DFT results

formula; system; method; remark; ¹¹⁹Sn isotropic hyperfine parameter [MHz]; ¹¹⁹Sn dipolar hyperfine coupling T (A∥ = a_iso + 2T) [MHz]
rutile tin dioxide; Hg atom occupying a Sn lattice site, charge -1, spin 1/2, about C2h symmetry, nucleus: Sn with 6 O at 1.97 to 2.08 Å, 3.22 Å from the atom with the most spin, mean of 2 alike; r²SCAN on HSE06 geometries; the isotropic part lacks core polarization; 67.6; -0.73